First-principles data

formula  symmetry  case  functional  remark  result
O vacancy in amorphous In–Ga–Zn–O with a cation ratio In:Ga:Zn of 2:1:3  -  realization no. 2 of the 162-atom cell, electron chemical potential at the CBM, atomic reference ½O2  r2SCAN  a learned potential made the glass; not checked against measurements  formation energy E^f[X^q] of the lowest-energy site, q = +2 1.60 eV; formation energy E^f[X^q] of the lowest-energy site, q = 0 2.82 eV
adlayer of atomic Sc on Sc/Si-terminated ScSi(010) (axes c < a < b)  -  lateral cell area: 1.16 nm²  optB88-vdW//rev-vdW-DF2  not checked against measurements; at best metastable in rev-vdW-DF2; the program warned about an electronic state  E_f per adsorbate at 12.0 nm⁻² (average, referenced to bulk Sc) 0.23 eV
a-InGaZnO (In:Ga:Zn = 1:4:1)  -  In atom (bonded to 5 O; 3.18 Å from the defect) at interstitial H (charge +1; as a hydroxyl; nearest metals In at 2.5 Å, In at 2.7 Å, Ga at 3.0 Å, In at 3.2 Å and In at 3.3 Å)  r2SCAN  such values missed their lab check, which had only other elements; a learned potential made the glass  QCC C_Q for In-115 -191 MHz; asymmetry η_Q of the quadrupole coupling tensor 0.78
single Cu adatom on freestanding single-layer h-BN with an N-centred tetravacancy (central N and its three neighbours removed)  -  -  HSE06+rVV10 on r2SCAN+rVV10 geometries  the same calculation in r2SCAN+rVV10 missed its lab check  adsorption energy at the most stable site, relative to the isolated atom (positive = bound) 5.03 eV; energy at the most stable site relative to an adatom on the pristine sheet -4.77 eV
a-InGaZnO (In:Ga:Zn = 2:1:1)  -  In atom (bonded to 5 O and 1 H; to 6 O without the defect; 2.03 Å from the defect) at an O vacancy holding one H (charge -1; as H on metal; the missing O was bonded to 1 In and 2 Ga; nearest metals Ga at 1.8 Å, In at 2.1 Å, Ga at 2.7 Å, In at 3.2 Å and Zn at 3.3 Å)  r2SCAN  not checked against measurements; a learned potential made the glass; it may ionize in a larger cell; metals trap two of the electrons, and in HSE06 such forms are almost never as stable as charge +1; includes a lasting rearrangement of the glass; without the cell's charged background, about 0.2 eV higher per unit of positive charge; with the core hole its sign may differ  initial-state In 1s core-level shift (CLS) from the mean In binding energy in the defect-free film 0.60 eV; ΔE_B(In 1s, initial state) with respect to the same site in the defect-free cell 0.55 eV
dissociation of adsorbed AlH2F into adsorbed AlH2 and F on the Al/Rh-terminated RhAl(110) surface  -  -  rev-vdW-DF2  the saddle has no imaginary mode on a rigid slab  d_TS(Al-F), breaking bond 3.17 Å; transition-state net Bader charge of the adsorbate -0.05 e; E_ZPE(TS) − E_ZPE(IS) 0.00 eV
the reaction Al(CH3CH(CH3)O)Cl* → AlCl* + CH3CH(CH3)O* on Al-terminated γ-TiAl(110)  -  -  RPBE//rev-vdW-DF2  -  activation energy from the adsorbed reactant 0.76 eV
the gas-phase dissociative ionization e⁻ + SiHI → SiI + H⁺ + 2 e⁻  -  -  r2SCAN-D4//ωB97X-D3(BJ)  not checked against measurements  thermochemical threshold at 0 K 16.51 eV
bare monoclinic ZrO2(-111)  -  top Zr atom (originally bonded to 6 O) carrying 2 HCOO (the surface has 2 H on its O atoms), 1.33 nm² cell  r2SCAN+rVV10  a state may be metastable  QTAIM charge of the Zr atom 2.70 e; combined Bader charge of the ligands -1.52 e; Δz of the Zr atom (positive outward) 0.00 Å; shortest bond length between the Zr atom and the surface 2.07 Å; number of bonds still linking the Zr atom to the surface 5
gas-phase dissociation ZnCl2(thf) → ZnCl(thf) + Cl  -  thf: tetrahydrofuran  ωB97M-V//ωB97X-D3(BJ)  not checked against measurements  BDE at 0 K 4.67 eV
an N dangling bond (backed by three Ga) near the interface of Al2O3 on GaN(0001)  -  1.1 Å into the GaN from interface 2, the N face, (000-1), of GaN against Al2O3, total charge 0, reaction: N• + H2 → N-H + H  LC-ωPBE  one path at one site in one model; the start was held apart, and is no minimum; the released atom ends up bonded, not free; not checked against measurements  energy of the reaction-path starting point relative to the neutral dangling bond and H2 at infinite separation 0.71 eV
antipolar orthorhombic Pbca HfO2 with an indium cation fraction of 12.5% and a compensating oxygen-vacancy concentration of 3.12% of O sites  -  fully relaxed, single Hf28In4O62 SQS  r2SCAN+rVV10  not checked against measurements  energy difference from the polar Pca2_1 phase, E − E(Pca2_1) -14.8 meV per formula unit
O2⁻ formation by electron attachment to gas-phase O3 with loss of a neutral oxygen atom  -  parent molecule: ozone  ωB97M-V//ωB97X-D3(BJ)  not checked against measurements; spin-contaminated  thermochemical threshold at 0 K 0.30 eV
titanium (Ti)  P63/mmc  fully relaxed (0001)[1-100] shear deformation  PBEsol  in r2SCAN the structure is unstable, or nearly so, even before it's strained; sensitive to the electronic smearing  Cauchy shear stress τ under 1.4% shear deformation 0.59 GPa; Cauchy shear stress τ under 3.5% shear deformation 1.45 GPa; Cauchy shear stress τ under 7% shear deformation 2.78 GPa; Cauchy shear stress τ under 10.5% shear deformation 3.90 GPa; Cauchy shear stress τ under 14% shear deformation 4.78 GPa; Cauchy shear stress τ under 17.5% shear deformation 5.23 GPa
the Σ3 (22-1)/(001)[1-10] asymmetric tilt grain boundary in rock-salt ZrN  -  -  r2SCAN  not checked against measurements  bulk work of separation W_sep for the same planes as the GB 4.17 J/m²
(001)-oriented Si with an otherwise Cl-saturated 2×1 surface reconstruction  -  reaction Si(SiH3)4(g) → Si(SiH3)3* + SiH3* (dissociative adsorption) at the two atoms of one dimer (bare Si and bare Si), lateral cell size 2.36 nm²  r2SCAN+rVV10  -  length of the new Si-Si bond in the product (shorter of two) 2.36 Å; length of the new Si-Si bond in the product (longer of two) 2.37 Å
gas-phase dissociation Hf(NH2)(NMe2)2 → Hf(NH2)(NMe2) + NMe2  -  -  ωB97M-V//ωB97X-D3(BJ)  not checked against measurements  BDE at 0 K 3.69 eV
the Al adatom on fcc Al(331)  -  in a larger cell of 135 sites, ideal cut  r2SCAN  not checked against measurements  formation energy, with the bulk as the reference state 0.19 eV
OsAl  Pm-3m  carbon displaced off-center from the aluminum lattice site  r2SCAN  not checked against measurements  E_f − E_f,min for C sites, Os-rich limit bounded by zero native defect formation energy 1.08 eV; E_f − E_f,min for C sites, Al-rich limit bounded by zero native defect formation energy 2.04 eV; formation energy relative to the most stable C site, at the midpoint of the chemical potential range 1.56 eV
amorphous HfO2 with a surface F density of 6.7 nm⁻²  -  reaction F* + BuSH → SBu* + HF (BuSH = butanethiol), slab cell with a surface area of 1.19 nm²  r2SCAN+rVV10  this method missed its lab check on barriers; one patch of a glass that a learned potential made; the slab has a lower form  transition-state energy referenced to the reactants at infinite separation -0.03 eV
aqueous-phase C4H4O4  -  singlet, protonated at carboxyl O ×2; ligand, in any protonation state: maleate  ωB97M-V/SMD//B3LYP-D4 with 12 explicit outer waters  -  mean total outer-water charge ⟨Q_IAO⟩ 0.13 e
hcp Ru(0001) / 4 atomic planes of hcp Re(0001) / hcp Ru(0001) junction  -  lowest layer listed first, strain within 1.3%, close-packed rows parallel  r2SCAN  an idealized interface  areal Bader charge density of the bottom Ru -1.7 e/nm²; net areal charge of the Re from Bader (QTAIM) partitioning 3.3 e/nm²; upper ruthenium net Bader charge per unit area -1.7 e/nm²
RhSi  Pnma  Rh-Si divacancy  RPBE + transition-state theory with r2SCAN vibrations  the same calculation in r2SCAN missed its lab check on diffusion in compounds; a lower path may exist  log10 D_d ∥ c (defect diffusivity in cm²/s, T = 300 °C) -17.6
wurtzite Al0.75Sc0.25N carrying Ti on the cation sublattice at 8.33% site occupancy and C on the anion sublattice at 8.33% site occupancy  -  no applied stress, one SQS realization with cell contents Al32Sc12Ti4C4N44, uniformly poled (one domain)  r2SCAN+rVV10  not checked against measurements  C11 318 GPa; C12 155 GPa; C13 132 GPa; C33 220 GPa; C44 108 GPa